Calculated properties

compound; symmetry; system; functional; remark; result
amorphous multicomponent oxide with In, Ga and Zn cations in a mole ratio of 1:3:6; -; "Zn atom (bonded to 4 O and 1 H; to 5 O without the defect; 1.68 Å from the defect) at an O vacancy holding two H (charge 0; as two H on metals; the missing O was bonded to 1 Ga and 3 Zn; nearest metals Ga at 1.9 Å, Zn at 2.0 Å, Zn at 2.0 Å, Zn at 2.3 Å and Ga at 3.4 Å)"; r2SCAN; "such values missed their lab check; a learned potential made the glass"; "quadrupole coupling C_Q of ⁶⁷Zn 18.3 MHz; field-gradient asymmetry η 0.54"
second transition state in the aqueous cleavage of the Si-N bond of SiF3-N(SiH3)2 (a cluster model of silicon nitride) by acid hydrolysis with H3O⁺; -; "3 further explicit waters, etchant at 1 mol/L, associative path; at this point: 2 H transfers"; ωB97M-V/SMD//B3LYP-D4; -; "Si-N Wiberg bond order (bond to the leaving group) 0.78; intrinsic atomic orbital charge on the central Si 1.97 e; intrinsic atomic orbital charge on the leaving N -1.33 e"
an isolated pair of neutral Ti and W atoms; -; lowest electronic state found, relative to the separate atoms; scalar-relativistic CCSD(T); "not checked against measurements; lacks spin-orbit coupling, which matters here"; "interaction energy (1 Å apart) 125.1 eV; interaction energy (1.1 Å apart) 74.20 eV; interaction energy (1.2 Å apart) 43.21 eV; interaction energy (1.3 Å apart) 24.06 eV; interaction energy (1.4 Å apart) 12.40 eV; interaction energy (1.5 Å apart) 5.611 eV"
CO adsorption complex on O-terminated TiN(111), with the O overlayer continuing the N sublattice at 1 ML and one third of its atoms bonded to H; -; molecular adsorption, coverage 1.08 nm⁻²; r2SCAN+rVV10; "not checked against measurements; an idealized termination"; adsorption energy (negative if bound) -0.27 eV
a-C:H (36 at.% H, C₉₆H₅₄); -; one Ne atom, transition state at the bottleneck of one cell, ring of 26 C atoms, centered 1.43 Å from the nearest atom of the unperturbed glass, shortest contact Ne–H 1.92 Å; r2SCAN+rVV10; the glass is a bond-switching model; "harmonic wavenumber of the guest with the glass held still (highest mode) 360 cm-1; harmonic wavenumber of the guest with the glass held still (2nd highest mode) 220 cm-1"
zinc blende ZnO co-doped with 4.17% Li and 4.17% In on the cation sites; -; fully relaxed Zn₄₄Li₂In₂O₄₈ supercell, one special quasi-random structure; r2SCAN+rVV10; not checked against measurements; energy relative to the wurtzite phase 27.8 meV per formula unit
InGaZnO₄ (IGZO); P2/m, #10; substitutional iridium on the gallium site, cation-ordered cell, M = 0 μB at charge +2, M = 1 μB at charge +1; DD-r2SCAN; "a lower electronic state was found; such values missed their lab check"; "relaxation energy (charge +2, from the geometry of charge +1) 1.23 eV; Huang Rhys factor (charge +2, from the geometry of charge +1) 35; effective phonon energy (charge +2, along the +2/+1 configuration coordinate) 31 meV; relaxation energy (charge +1, from the geometry of charge +2) 1.36 eV; Huang Rhys factor (charge +1, from the geometry of charge +2) 37; effective phonon energy (charge +1, along the +2/+1 configuration coordinate) 33 meV"
aqueous-phase scission of the germanium–oxygen bond in Ge(OH)F₂-OGe(OH)₃ (a molecular model for GeO₂) by the OH⁻ ion; -; 3 extra explicit H2O, [etchant] = 1 M, associative pathway; PBE0-D3(BJ)/SMD//B3LYP-D4; this method missed its lab check; "Gibbs energy barrier at 25 °C (largest rise from the reactants or any minimum reached first) 57.9 kJ/mol; log10 of the Eyring rate per bond in s⁻¹ (25 °C, 1 mol/L of etchant) 2.7"
zinc-blende indium arsenide; -; substitutional phosphorus on the indium site, charge state +2, free-carrier scattering neglected, defect concentration 1 × 10²⁰ cm⁻³; PBEsol (partly with r2SCAN force constants) + T-matrix and Boltzmann transport; "the same calculation in r2SCAN missed its lab check on dopants that give free carriers; the defect's scattering is probably a little low; the host's gap nearly or wholly closes in this functional"; "mean phonon-defect scattering rate (0.5 THz) 0.057 ns⁻¹; mean phonon-defect scattering rate (1 THz) 3.0 ns⁻¹; mean phonon-defect scattering rate (1.5 THz) 63 ns⁻¹; mean phonon-defect scattering rate (2 THz) 81 ns⁻¹"
gas-phase reaction cyclo[C(CH3)CH2CH2CH2CH2CH] → cyclo[C(CH3)CH2CH2CH2CHCH] + H; -; -; CCSD(T)//PBE0-D3(BJ); not checked against measurements; reaction enthalpy at 298 K 350.1 kJ/mol
filled β-Mn-type Mo₃Pt₂N; -; geometry optimized at the r²SCAN level; PBEsol + Boltzmann transport with a constant mean free path; the same calculation in r2SCAN missed its lab check; ordinary weak-field Hall coefficient at 295 K (negative if electron-like) -12.4 ×10⁻¹⁰ m³/C
4H-SiC(0001), with one H on each top Si atom; -; reaction Si-H* + SiMe3(NMe2) → Si-SiMe3* + HNMe2 (SiMe3(NMe2) = (dimethylamino)trimethylsilane), 0.98 nm² cell, gas at 10 Pa; transition-state theory on rev-vdW-DF2//r2SCAN+rVV10; "this method missed its lab check on sticking probabilities; on the hexagonally stacked one of this polytype's two terraces"; "log10 of the net rate per site in s⁻¹, ignoring competing reactions (150 °C) -31.5; log10 of the net rate per site in s⁻¹, ignoring competing reactions (250 °C) -26.0; log10 of the net rate per site in s⁻¹, ignoring competing reactions (350 °C) -22.2; log10 of the net rate per site in s⁻¹, ignoring competing reactions (450 °C) -19.5"